| formula | symmetry | system | theory | remark | result | measured |
|---|---|---|---|---|---|---|
| PtSe2 | - | isolated sheet, parallel-stacked bilayer, Se on top of Pt | PBE+D3(BJ) | - | EA 4.50 eV | - |
| double perovskite Ba2MnWO6 | - | - | HSEsol | - | magnetic moment 0.50 μ_B/atom | - |
| Zn2PI | - | isolated sheet, bilayer, one layer rotated by 180°, I directly above P | PBE+D3(BJ) | doubtful | ionisation energy 4.43 eV | - |
| SnS2 | - | isolated sheet, bilayer, one layer rotated by 180°, S over deeper-lying S | HSE06+D3(BJ) | - | EA 5.01 eV | - |
| ordered Sn0.25Ge0.75Se | Cm | - | PET-OMat-S (machine-learned potential) | - | enthalpy of formation -0.28 eV/atom | - |
| AlInGaP3 | Pm | SL with (m, n) = (1, 1) | DFT-PBEsol | - | electron effective mass m* 0.14 m0 | - |
| Mg4S2TeSe | R3m | SL with (m, n) = (2, 2) | SevenNet-0 (machine-learned potential) | - | enthalpy of formation -1.21 eV/atom | - |
| LaGdPt2Bi2 | P-4m2 | SL with (m, n) = (1, 1) | HSEsol | - | calculated band gap 0.00 eV | - |
| GaAlAsP | Pmm2 | 1 + 1 superlattice | DFT-PBEsol | - | average distance from As to its 4 nearest neighbors 2.438 Å | - |
| ScSbSe2Te | - | isolated sheet | DFT (LDA) | doubtful: it includes the strain energy of another functional's geometry | enthalpy of formation -0.75 eV/atom | - |
| Mg2Zn2SSe2Te | P-421m | 2 + 2 superlattice | MACE-MPA-0 (machine-learned potential) | - | atomic volume 25.9 Å³/atom | - |
| MoTe2 | - | isolated sheet, two stacked monolayers, same orientation, tellurium over hollow sites | DFT (LDA) | doubtful | ionisation energy 5.00 eV | - |
| Ga2AlInSb4 | Pmm2 | SL with (m, n) = (1, 1) | DFT-PBEsol | doubtful: it includes the strain energy of another functional's geometry | enthalpy of formation -0.09 eV/atom | - |
| MoSTe | - | isolated sheet, bilayer, one layer rotated by 180°, Te directly above S | r2SCAN+rVV10 | doubtful | work function Φ 6.04 eV | - |
| BaSrTi2O6 | P4/mmm | SL with (m, n) = (1, 1) | DFT-PBE | doubtful | hole eff. mass (directional harmonic avg.) 1.144 m0 | - |
| ordered Mg0.5Cd0.5O | P4/mmm | - | DFT-PBEsol | - | ρ 6.043 g/cm^3; average nearest-neighbor distance ⟨dNN⟩ 2.262 Å; unit-cell parameter a 3.201 Å; c-axis lattice parameter 4.525 Å; average distance from Mg to its 6 nearest neighbors 2.263 Å | - |
| Ru | Fm-3m | - | DFT (r2SCAN) | - | calculated band gap 0.00 eV | Ru (phase not stated): band gap 0 eV (a metal, no gap) |
| GaSb | - | - | PET-OMAD-S (machine-learned potential) | - | Vickers hardness HV from an empirical formula 3.937 GPa; longitudinal sound speed in the polycrystalline material 3.852 km s⁻¹; polycrystalline shear wave velocity 2.162 km s⁻¹; elastic Debye temperature θD 234.5 K | Knoop hardness 448 kgf/mm² (single crystal), longitudinal speed of sound 4.26 km/s (298 K), transverse speed of sound 2.52 km/s, Debye temperature 266 K |
| W2ReMoSe8 | P-6m2 | SL with (m, n) = (1, 1) | PBE+D3(BJ) | - | ρ 9.040 g/cm^3; average nearest-neighbor distance ⟨dNN⟩ 2.529 Å; unit-cell parameter a 3.271 Å; c-axis lattice parameter 25.40 Å; average distance from Mo to its 6 nearest neighbors 2.525 Å; average distance from Re to its 6 nearest neighbors 2.523 Å | - |
| PdIrCo4Pt2 | P2/c | SL with (m, n) = (2, 2) | DFT-PBEsol | - | atomic volume 12.8 Å³/atom | - |
| Cd2SiGeN4 | P3m1 | SL with (m, n) = (2, 2) | DFT-PBE | - | calculated band gap 0.00 eV | - |
| Ta2WCo | Fm-3m | - | DFT-PBE | - | ρ 15.79 g/cm^3; average nearest-neighbor distance ⟨dNN⟩ 2.744 Å; unit-cell parameter a 6.336 Å; average distance from W to its 8 nearest neighbors 2.744 Å | - |
| Cu4CoNiSn2 | Amm2 | SL with (m, n) = (1, 1) | SevenNet-0 (machine-learned potential) | - | bulk modulus B0 131 GPa | - |
| BiSb | P21/m | SL with (m, n) = (2, 2) | DFT (r2SCAN) | - | calculated band gap 0.00 eV | - |
| NbSe2 | - | isolated sheet | DFT (r2SCAN) | doubtful: it includes the strain energy of another functional's geometry | enthalpy of formation -0.97 eV/atom | - |
| SnZnSe2 | - | isolated sheet, two monolayers stacked with a 180° twist, selenium above selenium | PBE+D3 | doubtful | ionisation energy 6.16 eV | - |
| Rh2SiGe | P21/c | 2 + 2 superlattice | DFT (r2SCAN) | - | electronic DOS in a window of about ±0.4 eV centered on the Fermi energy 0.388 states/eV per atom | - |
| Ge2Sb2S5 | - | sheet, two layers, parallel, S over Sb | rev-vdW-DF2 | - | EA 5.08 eV | - |
| In3GaTe2S2 | P3m1 | - | r2SCAN+D3(BJ) | - | electron effective mass m* 0.15 m0 | - |
| Cd4TeSSe2 | P3m1 | SL with (m, n) = (1, 1) | DFT-PBEsol | - | ρ 5.534 g/cm^3; average nearest-neighbor distance ⟨dNN⟩ 2.618 Å; unit-cell parameter a 4.332 Å; c-axis lattice parameter 14.16 Å; average distance from S to its 4 nearest neighbors 2.577 Å; average distance from Te to its 4 nearest neighbors 2.767 Å | - |
| InS | - | isolated sheet, bilayer, one layer rotated by 180°, S directly above In | PBE+D3(BJ) | - | EA 4.69 eV | - |
| BeBrCl | Ima2 | SL with (m, n) = (1, 1) | r2SCAN+rVV10 | - | bulk modulus B0 13 GPa | - |